Computed values

crystal & space group & method & result & observed \\
\hline
Rb$_2$SbBrCl$_4$ & I4mm, no. 107 & r2SCAN meta-GGA & electronic contribution to the dielectric constant from r2SCAN 2.98 & - \\
NaSrRu4Ge4 & F222 & r2SCAN meta-GGA & cell volume per atom 20 A^3/atom & - \\
cubic TmRb$_{3}$F$_{6}$ & Fm$\bar{3}$m & r2SCAN meta-GGA & calculated density 4.20 g/cm^3; energy relative to competing phases 49 meV/atom & - \\
KTlSe$_2$ & I4/mcm, no. 140 & r2SCAN meta-GGA & calculated density 5.63 g/cm^3; energy relative to competing phases -38 meV/atom; cohesive energy E$_c$ 2.80 eV atom⁻¹ & - \\
Na$_3$ScO$_2$(N$_3$)$_2$ & C2/m, no. 12 & r2SCAN meta-GGA & cell volume per atom 12 A^3/atom & - \\
CuCdO$_2$ & I4/mcm, no. 140 & r2SCAN meta-GGA & net magnetization 0.0 μB/atom & - \\
BaFe$_2$TeSe$_2$ & Pm, no. 6 & r2SCAN meta-GGA & cell volume per atom 27 A^3/atom & - \\
LiAgF$_6$ & R$\bar{3}$, no. 148 & r2SCAN meta-GGA & calculated density 4.00 g/cm^3; energy relative to competing phases -13 meV/atom; cohesive energy E$_c$ 2.66 eV atom⁻¹ & - \\
SrLaMnO$_4$ & I4mm, no. 107 & r2SCAN meta-GGA & calculated density 6.10 g/cm^3; energy relative to competing phases -1 meV/atom; cohesive energy E$_c$ 5.92 eV atom⁻¹; Fermi-level density of states 0.14 per eV per atom & - \\
TaOs & P4/mmm, no. 123 & DFT (PBE) & bulk modulus B 284 GPa & - \\
NpFe$_4$P$_{12}$ & Im$\bar{3}$, no. 204 & r2SCAN meta-GGA & net magnetization 0.2 μB/atom & saturation moment per atom = 0.0794 μB (filled skutterudite, single crystal, along [100], 5 K, easy axis, below 1 T) \\
Ni4Zn5Sb4 & P-43m & r2SCAN meta-GGA & enthalpy of formation -0.1 eV atom⁻¹ & - \\